First-principles data

We ran HSE06 on H replacing O (HO) (6-fold site) in antiferrodistortive SrTiO3 (1 in 24) (remark: doubtful) and found that its total magnetization of the cell is 0.500 μ_B and its largest atomic spin magnetic moment is 0.056 μ_B. We ran r²SCAN on Fe1 Nb1 O4 (space group No. 12) and found that its total magnetization of the cell is 30 μ_B and its largest atomic spin magnetic moment is 4.139 μ_B. When Ru substituting for Fe in MnFeCo2 (space group P4/mmm) (1 in 8) is calculated with r²SCAN (remark: doubtful: two programs disagree under PBEsol), the total magnetization of the cell is 72.28 μ_B. We ran r²SCAN on N substituting for O (site 2 of 7) in Li2Ti6O13 (space group C2/m) (3.85% N) and found that its total magnetization of the cell is 1 μ_B and its largest atomic spin magnetic moment is 0.503 μ_B. When Pb substituting for Bi (site 2 of 2) in BaBiO3 (space group R3) (1 in 8) is calculated with r²SCAN, the total magnetization of the cell is 1 μ_B and the largest atomic spin magnetic moment is 0.079 μ_B. We ran LDA on Al substituting for Ge in a sheet of GeSe (6.25% Al) and found that its total magnetization of the cell is 1 μ_B and its largest atomic spin magnetic moment is 0.172 μ_B. We ran r²SCAN on Re replacing Si (ReSi) in tetragonal SiS2 (1 in 8) and found that its total magnetization of the cell is 0.998 μ_B, its largest atomic spin magnetic moment is 0.671 μ_B and its median energy of optical transitions is 6.269 eV. When Fe replacing Al (FeAl) (site 1 of 3) in Al3 In3 N1 P5 (space group No. 156) (1 in 9) is calculated with LDA (remark: doubtful: the moment doesn't fit the electron count, so bands are partly filled on this k-mesh), the total magnetization of the cell is 4.62 μ_B and the largest atomic spin magnetic moment is 3.079 μ_B.